Simulation summary

Formula & Space group & Case & Method & Remark & Result \\
\hline
gaseous ZrH2Cl2 & - & name: dichlorodihydridozirconium & G0W0@ωB97X-D3(BJ)//ωB97X-D3(BJ) & not checked against measurements & ionisation energy of occupied level 7, counted from the highest, degenerate levels grouped 13.7 eV; ionisation energy of occupied level 8, counted from the highest, degenerate levels grouped 24.8 eV; ionisation energy of occupied level 9, counted from the highest, degenerate levels grouped 38.5 eV \\
hafnium zirconate (HfZrO4) & Pc, monoclinic & W_Hf–La_Zr complex, polar orthorhombic phase, Hf and Zr in alternate (001) planes, charge 0, spin 1/2, about C1 symmetry, nucleus: Zr with 7 O at 2.03 to 2.26 Å, 3.46 Å from the atom with the most spin & DFT-HSE06 & hardly checked against measurements for such a metal; the isotropic part is numerically unsure by about 3 MHz; the isotropic part lacks core polarization & isotropic hyperfine parameter a for zirconium-91 -8.32 MHz \\
wurtzite aluminium nitride & - & N_i–N_i complex, charge +1, C1 symmetry, atom: one of the defect's two N, with 2 N and 2 Al as neighbours & DFT-r2SCAN & - & Einstein frequency along the stiffest axis (all other atoms fixed) 1075 1/cm; Einstein wavenumber along the intermediate principal axis (all other atoms fixed) 897 1/cm; lowest principal Einstein frequency of the atom with the rest of the lattice held fixed 328 1/cm \\
stibnite Sb2S3 & Pnma & In on Sb's site, on the 4c site with 5 S neighbours at a mean 2.70 Å, with the pure elements as reservoirs & r²SCAN+rVV10 with HSE06 band edges & not checked against measurements & E_form (EF at midgap) -0.58 eV; energetically most favorable charge state, Fermi level halfway between VBM and CBM 0.00 e \\
β-gallium sesquioxide & - & Bi_Ga defect, uncharged, at the octahedral gallium position & DFT-r2SCAN & - & smallest eigenvalue of the on-site force-constant matrix of Bi 14.2 eV/Å²; intermediate principal on-site spring constant k_mid of bismuth 18.9 eV/Å²; Bi self-force constant along the stiffest principal axis 21.6 eV/Å² \\
NH2 adsorbed on the bare (0001) facet of Re & - & associative (non-dissociative) adsorption at 0.95 nm⁻² & rev-vdW-DF2 & - & min. d(N–Re), adsorbate N to surface Re 2.15 Å \\
In2O3(111) (bixbyite, Ia-3, fluorinated surface, 3.4 F/nm²) & - & ligand transfer F* + GaCl3 → Cl* + GaFCl2, which hands Cl to a top In atom (originally bonded to 3 O and 3 F), lateral cell area of 1.78 nm² & r²SCAN+rVV10 & this method missed its lab check on barriers; a higher saddle may lie on the way; a more strongly bound state lies off this path; the reagent may bind far more strongly at the surface's O & highest overall barrier between any state and a later state, with the desorption step counted 2.35 eV \\
amorphous oxide with a metal composition of In:Ga:Zn = 2:3:1 & - & O atom (bonded to 2 In and 2 Ga; 3.30 Å from the defect) at interstitial H (charge -1; as a hydroxyl; nearest metals Zn at 2.4 Å, In at 2.5 Å, In at 2.5 Å, Ga at 2.7 Å and Ga at 2.7 Å) & DFT-r2SCAN & not checked against measurements; a learned potential made the glass; metals trap two of the electrons, and in HSE06 such forms are almost never as stable as charge +1; without the cell's charged background, about 0.2 eV higher per unit of positive charge; with the core hole its sign may differ & initial-state oxygen 1s core-electron binding energy minus its mean value in the film without defects 0.01 eV; O 1s BE shift (initial state only, same atom, defective minus pristine) 0.48 eV \\
amorphous In-Ga-Zn oxide (In:Ga:Zn = 1:1:4) & - & O atom (bonded to 1 In, 2 Ga and 1 Zn at 1.86 to 2.17 Å), defect-free, quenched sample 6 & r²SCAN with semicore states & such values missed their lab check; a learned potential made the glass & ¹⁷O QCC (C_Q) -2.32 MHz \\
HfO2/SiO2/Si(001) & - & Hf atom (bonded to 5 O at 1.96 to 2.82 Å and 1 Si at 3.02 Å; 1.9 Å from the defect's centre; 0.6 Å into the amorphous SiO2 from the SiO2/HfO2 interface nearest the channel's upper face) at an O vacancy (charge 0; 0.1 Å into the amorphous SiO2 from the SiO2/HfO2 interface nearest the channel's upper face) in a stack & HSE06 ΔSCF & atoms' shifts narrowly missed their lab check; one small model of the interface; without the defect, a final state kept from drawing electrons into an empty level; a final state kept from drawing electrons into an empty level; the frozen core made Hf's shifts 21% too large in test molecules & defect-induced shift in the Hf 4f binding energy of the same atom -0.21 eV \\
diffusion of the pair of substitutional C and a vacancy on N sites along the Σ13 (510)[001] symmetric tilt grain boundary in rock-salt TiN & - & - & DFT-r2SCAN & not checked against measurements & migration energy barrier in the [001] direction 2.59 eV; migration energy barrier in the [1-50] direction 3.90 eV; excess migration barrier over bulk for the easiest direction -1.96 eV; migration barrier in the easiest direction minus the bulk's, plus the segregation energy -2.16 eV \\
rutile germanium(IV) oxide & - & Va_O defect, overall spin moment 0 μB when the defect charge is +2, 1 μB when it is +1 & HISS & one charge is never the lowest (negative U); from an extrapolated curve; such values missed their lab check & E_rel (q = +1, from the q = +2 geometry) 1.39 eV; Huang–Rhys S of the final charge state +1 after a vertical transition at the geometry of charge state +2 27 \\
GaF3 (amorphous) & - & ligand transfer F* + SiCl2(CH3)2 → Cl* + SiFCl(CH3)2, which hands Cl to a top Ga atom (originally bonded to 5 F), lateral cell area of 1.39 nm² & ωB97M-V//r²SCAN+rVV10 & not checked against measurements; one site of one small amorphous model & energy of the most stable bound state found, relative to the separated reactants -1.46 eV; ΔE_reaction, most strongly bound state found to noninteracting products 0.61 eV \\
isolated N adatom on the fully condensed, siloxane-capped α-quartz SiO2(0001) surface & - & - & r²SCAN+rVV10 & - & closest O separation at the diffusion saddle point (lowest-barrier hop) 3.04 Å; Δz from the clean surface's topmost atom, at the saddle point of the hop with the lowest activation energy 2.73 Å; QTAIM (Bader) charge at the saddle point of the lowest-barrier hop 0.00 e; absolute Hirshfeld spin moment of the adatom at the saddle point of the easiest hop 2.95 Bohr magnetons \\
dangling bond of N3≡Ga• type near the SiO2 interface with both polar faces of Al0.25Ga0.75N & - & 0.6 Å into the Al0.25Ga0.75N from interface 1, the metal face, (0001), of Al0.25Ga0.75N against SiO2, total charge 0, reaction: among the atoms of Ga• + H2O, a step that breaks Ga-O and O-H and forms Al-O, Ga-H, Ga-O and Ga-O & DFT-r2SCAN & one path at one site in one model; a more direct path may be much lower; may include a change elsewhere in the stack; the reactants have a lower arrangement; not checked against measurements & barrier for the forward reaction 1.58 eV \\
polar orthorhombic (Pca21) ZrO2 with La on 6.25% of the cation sites and compensating vacancies on 1.56% of the O sites & - & (111) thin film, in-plane biaxial strain -2%, one Zr30La2O63 quasirandom supercell, homogeneous ferroelectric switching along the polar/spacer layer-exchange path & r²SCAN+rVV10 & - & mean anion displacement between the two polarization states, relative to the cations 0.545 Å; mean effective charge of an anion over its switching displacement -1.97 e \\
molybdenum monophosphide (MoP) & P-6m2, hexagonal & Mg_Mo defect, Δμi ≤ 0 and vacancy E_f ≥ 0 as the only bounds on the rich limits, no limits from other compounds & PBEsol on r²SCAN geometries & not checked against measurements & Mg impurity formation energy in the Mo-rich limit, referenced to bulk Mg 1.77 eV; Mg impurity formation energy in the P-rich limit, referenced to bulk Mg 0.25 eV \\
the gas-phase ligand exchange VOCl3 + AlI3 → VOCl2I + AlClI2 & - & - & PBE0-D3(BJ)//ωB97X-D3(BJ) & not checked against measurements & ΔH_rxn at 298 K -7.3 kJ mol⁻¹ \\
amorphous Ga-Zn mixed oxide with a molar Ga-to-Zn ratio of 5:1 & - & O atom (of a hydroxyl; neighbours Ga at 1.94 Å (which has 3 O), Ga at 2.03 Å (6 O), Zn at 2.10 Å (5 O); H at 1.019 Å; 1.02 Å from the defect) at interstitial H (charge -1; as a hydroxyl; nearest metals Zn at 2.5 Å, Ga at 2.5 Å, Ga at 2.6 Å, Ga at 2.6 Å and Ga at 2.8 Å) & LAK on r²SCAN geometries & such values missed their lab check; a learned potential made the glass; metals trap two of the electrons & ¹⁷O QCC (C_Q) 4.31 MHz; asymmetry parameter η of the electric field gradient tensor 0.67 \\
SiO2 on the polar faces of 4H-SiC & - & C atom (bonded to 1 H at 1.08 Å and 3 Si at 1.86 to 1.87 Å; bonded to the added H; 3.9 Å into the 4H-SiC from the interface at the Si face (0001) of 4H-SiC) at a Si vacancy with added 3 H (charge 0; spin moment 1 μB; 3.1 Å into the 4H-SiC from the interface at the Si face (0001) of 4H-SiC) in a stack & HSE06 ΔSCF & atoms' shifts narrowly missed their lab check; one small model of the interface; the mean of any spin-split line & C 1s binding energy shift with respect to the average in the interior of defect-free 4H-SiC -0.03 eV \\
m-hafnium(IV) oxide & - & Cu_i–Sr_Hf complex, energetically preferred configuration in each charge state & DFT-HSE06 & not checked against measurements & variation in defect formation energy with Fermi level at the top of the valence band, charge state -1, isotropic volume change of -1.5% 330 meV; variation in defect formation energy with Fermi level at the top of the valence band, charge state -1, isotropic volume change of +1.5% -334 meV; change in defect formation energy at -2% biaxial strain in the (001) plane for charge state -1, with the Fermi level at the VBM 837 meV; change in defect formation energy at +2% biaxial strain in the (001) plane for charge state -1, with the Fermi level at the VBM -792 meV; ΔEf (q = -1, EF = E_VBM) at -1% strain under uniaxial stress along [100] 146 meV; ΔEf (q = -1, EF = E_VBM) at +1% strain under uniaxial stress along [100] -154 meV \\
SiH3CH3(ads) → SiH2CH3(ads) + H(ads) on Si-terminated PtSi(011), axes b < a < c, at an Si precoverage of 15.8 nm⁻² & - & simulation cell of 1.58 nm² in the surface plane & optB88-vdW//rev-vdW-DF2 & the same calculation in rev-vdW-DF2 missed its lab check on clean surfaces' barriers; the surface itself rearranges; the search may have missed a lower arrangement of the layer & activation energy from the adsorbed reactant 0.80 eV; transition-state energy referenced to the vapor-phase reactant 0.39 eV \\
TiSi2O6 in the amorphous state & - & one CO molecule, most favorable site in one cell, center to nearest glass atom 2.62 Å before insertion, shortest contact after insertion 2.60 Å for C–Ti & PBE0-D3(BJ) on r²SCAN+rVV10 geometries & not checked against measurements; a learned potential made the glass; bonds of the glass change; counted from a lower form of the glass & incorporation energy relative to the isolated gas species (negative if bound) -0.24 eV \\
gas-phase protolysis Pt(MeCp)(CH3)3 + CH3C(O)OH → Pt(CH3C(O)O)(CH3)3 + MeCpH & - & MeCpH: 1-methylcyclopentadiene & ωB97X-D3(BJ) & - & molar activation entropy from infinitely separated reactants along the singlet reaction path at 1 bar and 298 K -187.9 J/(mol K); ZPE correction to the singlet barrier height measured from the isolated reactants -9.9 kJ mol⁻¹ \\
palladium (Pd) & Fm-3m, cubic & F–vacancy complex, F at a site neighboring 12 Pd & DFT-r2SCAN & run without spin, though r2SCAN would give the crystal moments & nearest F–Pd separation 2.52 Å; off-centre distance of fluorine from the closest ideal palladium site (vacated) 0.33 Å \\
gas-phase conversion of RhHCl2 to RhH2Cl via protonolysis by H2 with release of HCl & - & - & PW6B95-D3(BJ) on a saddle from the learned potential OrbMol-v2 & not checked against measurements; DFT didn't confirm this saddle & electronic energy of the transition state with respect to the separated reactants, triplet pathway 72.0 kJ mol⁻¹ \\
the reaction NiCp(NO)* → Ni(cyclo[CCHCHCHCH])(NO)* + H* on Ni/Si-terminated NiSi(111) precovered with 2.6 N(CH3)2 per nm² & - & 1.16 nm² cell & harmonic transition-state theory on rev-vdW-DF2 & this method missed its lab check on clean surfaces' barriers; the layer rearranges into a higher form than its reference, and a lower one may exist; an adsorbed state may be short-lived; a lower path may have been missed; may be too fast, as any rise to the separated fragments isn't counted & log10(k1/s⁻¹), forward step, T = 200 °C -1.8; log10(k1/s⁻¹), forward step, T = 300 °C 0.8; log10(k1/s⁻¹), forward step, T = 400 °C 2.8 \\
(OH + H)/Ge(100)-(2×1) (one pair per dimer, all OH on one side of the row) & - & surface O atom (bonded to Ge, and to Zr of the adsorbate; level with the adsorbate-free surface's top heavy atom) beside the adsorbed product of the step O-H* + ZrCp(NMe2)3 → O-Zr(C5H5)(NMe2)2* + HNMe2, at a coverage of 0.78/nm² & r²SCAN+rVV10 & the product may have lower forms & r(O-Ge) 1.76 Å; O(surface)-Zr(adsorbate) bond distance 1.96 Å \\
P-4m2 phase of Si3Ge with carbon substituted for 0.521% of its silicon atoms (1.9×10²⁰ dopants per cm³) & - & ordered alloy, neutral dopants repeated periodically, site with 4 Si neighbors, r2SCAN lattice constants of the undoped host, site symmetry -42m, SOC neglected & DFT-r2SCAN & not checked against measurements; another form is close in energy, and other methods may prefer it & electron–dopant scattering potential (rms matrix element × cell volume) for states 0.40 Å⁻¹ apart and 0.20 eV from the band edge 30 eV Å³ \\
amorphous In-Ga-Zn oxide (In:Ga:Zn = 5:1:3) & - & O atom (neighbours In at 2.12 Å (which has 6 O), In at 2.24 Å (6 O), In at 2.24 Å (6 O), Zn at 2.48 Å (5 O)), defect-free, quenched sample 6, 1 eV broadening, energy scale calibrated to ZnO's measured peak & r²SCAN with half a core hole & such values missed their lab check; a learned potential made the glass & O K-edge absorption threshold (taken at a cross-section of 0.25 Mb) 531.01 eV; O K-edge absorption centroid position in the 528–548 eV window 537.89 eV; photon energy of the 1st of 4 absorption maxima at the oxygen K edge 533.2 eV; position of the 2nd of 4 oxygen K-edge absorption peaks 536.8 eV; energy of the 3rd of 4 absorption maxima at the oxygen K edge 538.8 eV; 4th peak energy in O K-XANES (of 4 peaks) 543.7 eV \\
iridium monosilicide (IrSi) & Pnma, orthorhombic & solute V atoms, Δμi ≤ 0 and vacancy E_f ≥ 0 as the only bounds on the rich limits, no limits from other compounds & RPBE on r²SCAN geometries & not checked against measurements & activation energy for interstitial diffusion at equilibrium under Ir-rich conditions, referenced to the most stable site 3.13 eV; activation energy for interstitial diffusion at equilibrium under Si-rich conditions, referenced to the most stable site 3.70 eV \\
near-interface N_O in an a-HfO2/a-In2O3 stack & - & 2.3 Å into the a-In2O3 from interface 1 & DFT-HSE06 & one site in one model; shallow levels aren't counted; includes a wider rearrangement of the stack; a more oxidized form may be more stable & preferred charge state for a Fermi level at the valence band top of amorphous In2O3 5 e; q at EF = E_CBM of amorphous In2O3 2 e \\